DFT results

Compound  Symmetry  System  Theory  Theoretical E_gap [eV]
Sc-Rh-Zn compound Sc3Rh4Zn  R-3m, no. 166  (10-10) facet, 6.4 Å thick film  HISS  0.00